First-principles data

cyclo[C(CHCH2)CHCH(O)CHCHCH]* → cyclo[C(CCH2)CHCH(O)CHCHCH]* + H* on Mo(111) was studied in RPBE//rev-vdW-DF2, where its activation energy from the adsorbed reactant equals 0.84 eV.